Calculated properties

Crystal; Symmetry; System; Functional; Remark; Result; measured
CeRhCd; P-62m; -; r2SCAN; -; formation enthalpy -0.58 eV per atom; -
LiZn14Ge16AsO48; R3; no spin; r2SCANh; -; formation enthalpy -1.75 eV per atom; -
K2Pb2O3; I213; -; evGW0 from r2SCAN; -; minimum direct band gap (evGW0) 3.14 eV; -
CuGa2AsTe2; I-4m2; -; a search for surface states (r2SCAN); a narrow gap among heavy atoms, without spin-orbit coupling; "calculated band gap narrowing due to unoccupied surface states 0.00 eV; calculated in-gap extent of occupied surface states above the bulk VBM 0.00 eV; calculated part of the energy gap Eg taken up by surface states 0.00 eV"; -
SnWO4; Pnna; interstitial silicon atom; r2SCAN, against HSE06's band edges; -; "energy of the defect's acceptor level (E_VBM = 0) 1.61 eV; depth ΔE of the deepest defect level from the closer of Ec and Ev 0.71 eV"; -
PbHo5Te5; C2/m; -; r2SCANh; -; formation enthalpy -1.54 eV per atom; -
Y3Si6N11; P4bm; -; r2SCAN+U ΔSCF, scaled to measurement; -; estimated lowest 4f→5d absorption energy of Ce³⁺ 2.43 eV; -
NaAg15Cd8Si8S32; P1; (01-1) slab; r2SCAN; -; surface energy per unit area 0.27 J/m²; -
Mn4FeGe; Cmmm; (010) slab; r2SCAN; -; adsorption energy of intact NH3 (r²SCAN) -0.68 eV; -
Ba4Zr3TiO12; P4/mmm; -; r2SCAN+rVV10; -; magnetic moment per atom 0.00 μB/atom; -
MoFeSi; Pnma; -; r2SCAN; -; incompressibility 207 GPa; -
Ba3ScSb3; P21/c; -; r2SCAN+rVV10; -; "density 4.80 g/cm3; formation energy with respect to competing phases -16 meV atom⁻¹; cohesive energy 4.02 eV per atom"; -
Mg3FeO4; Pm-3m; -; r2SCAN+U; -; "density 4.18 g/cm3; formation energy with respect to competing phases 19 meV atom⁻¹"; -
SrCaCrNbO6; Pc; -; r2SCAN+U; -; "density 5.15 g/cm3; formation energy with respect to competing phases 13 meV atom⁻¹"; -
LaGe; Cmcm; (041) slab; r2SCAN; -; surface energy per unit area 0.88 J/m²; -
LiIn11(PF6)12; P-3m1; -; r2SCAN; -; formation enthalpy -2.64 eV per atom; -
Cd; Fm-3m; -; r2SCAN; -; magnetic moment per atom 0.00 μB/atom; -
Pt2In3; P-3m1; (0001) slab, slab: large; r2SCAN; -; "E_ads(O) from r2SCAN 1.24 eV; adsorption energy of CO calculated with the r²SCAN functional -0.54 eV; atomic oxygen adsorption energy minus CO adsorption energy from the r²SCAN meta-GGA 1.773 eV"; -
SrPdGa3; Cmcm; (131) slab; PBEsol; -; electron work function 3.80 eV; -
YCr(BO3)2; R-3; -; HSE06; -; V/N 10.2 Å³/atom; -
Nb7SbSi8O32; I-42m; -; r2SCAN; -; "G-modulus 86 GPa; modulus of elasticity in tension 226 GPa"; -
BaDyCuTe3; Cmcm; -; r2SCAN; -; formation enthalpy -1.48 eV per atom; -
CdAlBO4; Pnma; -; r2SCAN+rVV10; -; formation enthalpy -2.54 eV per atom; -
Mn3Pt; P63/mmc; (30-31) slab; r2SCAN; -; electron work function 4.31 eV; -
Ti3As4O12; Ccc2; -; HSE06; -; formation enthalpy -2.05 eV per atom; -
Tl2TeS4; C2/m; -; r2SCAN+rVV10; -; "effective hole mass mh* along the direction of smallest mass 0.19 m_0; mh* along the heaviest direction 1.86 m_0; absolute VBM offset between spin channels 0.00 eV; energy separation between the highest and second-highest valence bands at the VBM k-point 1.02 eV"; -
ScGa7N8; Cm; (021) surface; r2SCAN+rVV10; -; surface energy per unit area 1.94 J/m²; -
fergusonite ErNbO4; -; -; r2SCAN; -; formation enthalpy -3.50 eV per atom; -
NiGeSb; P21/c; (100) surface, another cut, no spin; r2SCAN+rVV10; -; surface energy per unit area 1.18 J/m²; -
FePt8Ga7Sn8; F-43m; -; r2SCAN; -; formation enthalpy -0.50 eV per atom; -
NaCl-type ScP; -; -; r2SCAN; -; "density 3.35 g/cm3; cohesive energy 5.40 eV per atom; density of states at the Fermi energy 0.103 per eV per atom"; density = 3.28 g/cm³ (X-ray), cohesive energy = 5.503 eV per atom (heats of formation)
AgIn3As2Te2; P-4m2; interstitial lithium atom; the study of a defect (r2SCAN+rVV10, against HSE06's band edges); -; "defect formation energy at mid-gap under the most favorable growth conditions 0.39 eV; interstitial E_f at EF = Eg/2 (elemental chemical potential) -1.28 eV"; -